DFT results

Si₂N₂O (disilicon dinitride oxide) (Cmc2₁), pair made of interstitial H and Si-site Al, charge +1, spin 1/2, about C1 symmetry, nucleus: N with 2 Si at 1.77 Å and 1 Al at 1.88 Å, with the most spin
functional: DFT-HSE06
a_iso(¹⁴N): 23.7 MHz
dipolar hyperfine coupling T of ¹⁴N (A∥ = A_iso + 2T): 35.8 MHz
CQ(¹⁴N): 4.56 MHz
asymmetry parameter of the electric-field-gradient (EFG) tensor: 0.35
atomic spin population (Voronoi partitioning): 0.758 electrons
s-orbital spin population in the atom's PAW sphere: 0.018 electrons

beta-Si3N4 (P63/m), Au on Si's site, charge 0, spin 1/2, about C1 symmetry, nucleus: N with 3 Si at 1.78 to 1.81 Å, 3.15 Å from the atom with the most spin
functional: DFT-HSE06
remark: the ground state is unsure
a_iso(¹⁴N): 3.87 MHz
dipolar hyperfine coupling T of ¹⁴N (A∥ = A_iso + 2T): 1.30 MHz
CQ(¹⁴N): -1.17 MHz
asymmetry parameter of the electric-field-gradient (EFG) tensor: 0.66
atomic spin population (Voronoi partitioning): 0.022 electrons
s-orbital spin population in the atom's PAW sphere: 0.002 electrons

GaN (gallium mononitride), N interstitial, charge 0, spin 1/2, about Cs symmetry, nucleus: N with 1 N at 1.34 Å and 2 Ga at 1.89 Å, part of the defect, 1.34 Å from the atom with the most spin
functional: DFT-HSE06
a_iso(¹⁴N): 2.81 MHz
dipolar hyperfine coupling T of ¹⁴N (A∥ = A_iso + 2T): 12.0 MHz
CQ(¹⁴N): -5.24 MHz
asymmetry parameter of the electric-field-gradient (EFG) tensor: 0.33
atomic spin population (Voronoi partitioning): 0.199 electrons
s-orbital spin population in the atom's PAW sphere: 0.003 electrons

AlN (aluminium nitride), interstitial C, charge +1, spin 1/2, about Cs symmetry, nucleus: N with 1 C at 1.24 Å and 2 Al at 1.91 Å, with the most spin
functional: r2SCAN on HSE06 geometries
remark: in a test radical the isotropic part was over 25% off the all-electron value
a_iso(¹⁴N): 23.2 MHz
dipolar hyperfine coupling T of ¹⁴N (A∥ = A_iso + 2T): 24.9 MHz

BN (boron nitride) (F-43m), N vacancy, charge 0, spin 1/2, about D2d symmetry, nucleus: N with 4 B at 1.56 to 1.60 Å, 1.6 Å from the atom with the most spin, mean of 4 alike
functional: DFT-HSE06
a_iso(¹⁴N): -1.59 MHz
dipolar hyperfine coupling T of ¹⁴N (A∥ = A_iso + 2T): 0.30 MHz
CQ(¹⁴N): 0.50 MHz
asymmetry parameter of the electric-field-gradient (EFG) tensor: 0.41
atomic spin population (Voronoi partitioning): -0.001 electrons